DFT results

- Mo at the Σ3 (112)[1-10] symmetric tilt grain boundary in fcc Cu, most stable site, one solute atom per 0.63 nm²: r2SCAN meta-GGA shortest Mo-Cu distance from the solute 2.55 Å, Bader charge of the Mo solute 0.57 e, Hirshfeld magnetic moment of the Mo solute 0.83 μB, Voronoi volume of the Mo solute 12.5 Å³